Sr2Ni3CuGe2 (P3m1); DFT-r2SCAN; permittivity at 633 nm (ε1): -2.5; permittivity at 633 nm (ε2): 9.2
Ca3Mg2Cu7 (R-3m); DFT-r2SCAN; permittivity at 633 nm (ε1): -12; permittivity at 633 nm (ε2): 6.7
C14 MgZn2; DFT-r2SCAN; permittivity at 633 nm (ε1): -31; permittivity at 633 nm (ε2): 41
tetragonal Hf2Ag (No. 139); DFT-r2SCAN; permittivity at 633 nm (ε1): 0.37; permittivity at 633 nm (ε2): 19
orthorhombic Sr2ZnBi2 (No. 72); r²SCAN+rVV10; permittivity at 633 nm (ε1): 17; permittivity at 633 nm (ε2): 13
orthorhombic TaAl (No. 63); DFT-r2SCAN; permittivity at 633 nm (ε1): 1.8; permittivity at 633 nm (ε2): 26
MgMnNiRh (F-43m); DFT-r2SCAN; permittivity at 633 nm (ε1): -4.5; permittivity at 633 nm (ε2): 18
ScCoSi3 (Cmmm); DFT-r2SCAN; permittivity at 633 nm (ε1): 10; permittivity at 633 nm (ε2): 14
orthorhombic Mg2RhZn (No. 63); DFT-r2SCAN; permittivity at 633 nm (ε1): -1.8; permittivity at 633 nm (ε2): 17
hexagonal Rh6Sn4B (No. 194); DFT-r2SCAN; permittivity at 633 nm (ε1): 1.2; permittivity at 633 nm (ε2): 27
ScZrSn (P4/nmm); DFT-r2SCAN; permittivity at 633 nm (ε1): 4.5; permittivity at 633 nm (ε2): 24
tetragonal Ba2Zn (No. 139); r²SCAN+rVV10; permittivity at 633 nm (ε1): -6.6; permittivity at 633 nm (ε2): 9.6
cubic ZrCo4Ag (No. 216); DFT-r2SCAN; permittivity at 633 nm (ε1): -5.2; permittivity at 633 nm (ε2): 21
monoclinic Ba3Sn2Bi3 (No. 12); r²SCAN+rVV10; permittivity at 633 nm (ε1): 5.7; permittivity at 633 nm (ε2): 16
Ca3Ag4Si4 (Immm); DFT-r2SCAN; permittivity at 633 nm (ε1): -1.7; permittivity at 633 nm (ε2): 9.2
tetragonal Mg5Ga2Bi (No. 140); DFT-r2SCAN; permittivity at 633 nm (ε1): -3.1; permittivity at 633 nm (ε2): 29